Crystal & Space group & Case & Functional & Remark & Result \\
\hline
orthorhombic K2AgSb & #63 & -2.25% strain along [100], no Poisson relaxation & PBEsol & without LO-TO splitting & top zone-centre optical mode 198 cm^-1 \\
TaHfInC & P-3m1 & on the lattice of TaNbInC & PBEsol & - & room-temperature resistivity 32 μΩ·cm \\